First-principles data

La₂NiCuGe₄ (#5), substitutional lead on the germanium site (Pb_Ge) (site 2 of 4), 1-in-16 replacement / DFT (r2SCAN) / unit-cell parameter a 4.367 Å / lattice parameter b 17.10 Å / c 4.302 Å / average of the 3 shortest interatomic distances from the doping site 2.669 Å / lattice volume change on a per-atom basis 1.996 %
GaP (P42/mnm), (001) surface, 7.7 Å film / hybrid DFT (HSE06) / computed direct gap E_g,dir 2.373 eV; vs experimental value: bulk GaP (zincblende, F-43m): smallest direct gap = 2.78 eV (300 K, at zone centre)
Ta₃CrAl₂C₂ (#156), neutral chromium vacancy (V_Cr), 32-atom supercell / DFT (r2SCAN) / mean outward relaxation of the nearest neighbours around the defect 0.019 Å / largest displacement of a host atom 0.079 Å
AuSn₄Sb₂ (#12) / MVS / computed band gap 0.0 eV
WSTe, neutral W-on-Te antisite in a sheet, 48-atom cell / DFT (LDA) (remark: doubtful) / CBM depth below vacuum 5.1 eV
In3GaN2As2 (Cm), (010) surface, 5.7 Å film / HISS (remark: doubtful: it includes the strain energy of another functional's geometry) / surface energy γ 0.8 J m⁻²
Rb2Mo3As3 (P-6m2), K substituting for Rb (site 1 of 2), 1 in 8 / DFT (PBEsol) / average DOS within approximately ±0.4 eV of the Fermi level 0.538 states/eV per atom
Hf₃VTe₈ (#166), free-standing 2D crystal, 1L / rev-vdW-DF2 / mean distance to the closest neighbouring atom 2.816 Å / geometric thickness (center to center of the outermost atoms) 3.639 Å / unit-cell parameter a 7.718 Å
(100)-oriented EuIn₄ surface (#12), 11.1 Å thick film / DFT (PBEsol) / workfunction 4.0 eV
Pt13Ni3 (Amm2), neutral Ni vacancy (next to 1 Ni and 11 Pt), 32-atom cell / DFT (PBEsol) / mean outward relaxation of the nearest neighbours around the defect -0.023 Å / largest displacement of a host atom 0.032 Å
(010)-oriented AgCuNiSn surface (#40), 8.9 Å thick film / hybrid DFT (HSE06) (remark: doubtful) / average DOS within approximately ±0.2 eV of the Fermi level 0.342 states/eV per atom
(010)-oriented Na₂HgF₄ surface (#12), 5.1 Å thick film / hybrid DFT (HSE06) / CBM depth below vacuum 3.4 eV